CaZnSn2As4 (space group I-4), (100) surface; r2SCAN+rVV10; surface energy: 0.57 J/m²
ScSbS3 (space group P21/m), (001) surface; r2SCAN+D4; surface energy: 0.12 J/m²
monoclinic Y<sub>6</sub>Pt<sub>2</sub>C(10-2) surface (space group P2<sub>1</sub>/c); DFT-r2SCAN; surface energy: 1.11 J/m²
thortveitite-type Mg2As2O7 (space group C2/m), (110) surface; DFT-r2SCAN; surface energy: 0.61 J/m²
NbN (space group Fm-3m), (311) surface; DFT-r2SCAN (remark: perhaps lowered by a distortion); surface energy: 1.77 J/m²
rhombohedral Mn<sub>7</sub>F<sub>16</sub>(02-21) surface (space group R-3); DFT-r2SCAN; surface energy: 0.56 J/m²
orthorhombic La<sub>3</sub>GaTe<sub>6</sub>(221) surface (space group Cmc2<sub>1</sub>); r2SCAN+rVV10; surface energy: 0.50 J/m²
PrPd2Ga3 (space group P6/mmm), (21-30) surface; DFT-r2SCAN; surface energy: 1.25 J/m²
orthorhombic BeGa<sub>2</sub>O<sub>4</sub>(201) surface (space group Pnma); r2SCAN+U; surface energy: 1.62 J/m²
tetragonal BeZnSi<sub>2</sub>P<sub>4</sub>(110) surface (space group I-4); DFT-r2SCAN; surface energy: 1.08 J/m²
trigonal Cr<sub>2</sub>UO<sub>6</sub>(10-11) surface (space group P-31m); DFT-r2SCAN; surface energy: 1.43 J/m²
monoclinic BeGeAsP(31-1) surface (space group Cc); DFT-r2SCAN; surface energy: 1.08 J/m²
orthorhombic Y<sub>3</sub>GaS<sub>6</sub>(021) surface (space group Cmc2<sub>1</sub>); DFT-r2SCAN; surface energy: 0.61 J/m²
hexagonal Sc<sub>3</sub>TaN<sub>4</sub>(10-11) surface (space group P6<sub>3</sub>/mmc); DFT-r2SCAN; surface energy: 2.42 J/m²
monoclinic Zn<sub>3</sub>In<sub>2</sub>Te<sub>6</sub>(130) surface (space group C2); r2SCAN+rVV10; surface energy: 0.48 J/m²
Cu2GaAlTe4 (space group I-4), (102) surface; DFT-r2SCAN; surface energy: 0.43 J/m²
tetragonal AgCuZnGeTe<sub>4</sub>(110) surface (space group I-4); DFT-r2SCAN (remark: may be polar); surface energy: 0.39 J/m²
half-Heusler MgCuBi(331) surface; DFT-PBEsol; surface energy: 0.79 J/m²
spinel zinc ferrite(311) surface (space group Fd-3m); DFT-r2SCAN (remark: may be polar); surface energy: 1.24 J/m²
body-centered tetragonal niobium dioxide(101) surface (space group I4<sub>1</sub>/a); DFT-r2SCAN (remark: perhaps lowered by a distortion); surface energy: 1.29 J/m²
TiW2Re (space group F-43m), (211) surface; DFT-r2SCAN; surface energy: 3.56 J/m²
La2ThS5 (space group Pnma), (011) surface; DFT-r2SCAN; surface energy: 0.67 J/m²
Pt3AuBi8 (space group R-3), (0001) surface; DFT-r2SCAN; surface energy: 0.65 J/m²
zinc blende magnesium oxide(110) surface; DFT-r2SCAN; surface energy: 1.52 J/m² [lab value: MgO (Fm-3m): mean surface energy 1 J/m² (298 K, in vacuum or inert gas)]